formula	symmetry	case	functional	remark	result
monoclinic HfO₂	-	N_O, on the 4e site with 3 Hf + 1 O neighbours at a mean 2.19 Å	DD-RSH-CAM	-	shortest N–Hf bond length, q = -1 1.99 angstrom; off-center displacement of N (charge state -1) 0.02 angstrom
1T-HfS₂	-	N_S	r2SCAN+rVV10	this charge state isn't settled	shortest N–Hf bond length, q = 0 2.02 angstrom; off-center displacement of N (charge state 0) 0.67 angstrom
HfZrO4	P-1	N on O's site, an ordered alloy, on the 2i site with 1 Hf + 2 Zr + 1 O neighbours at a mean 2.20 Å	DD-RSH-CAM	-	shortest N–Hf bond length, q = 0 2.11 angstrom; off-center displacement of N (charge state 0) 0.05 angstrom; shortest N–Zr bond length, q = -1 2.00 angstrom; off-center displacement of N (charge state -1) 0.02 angstrom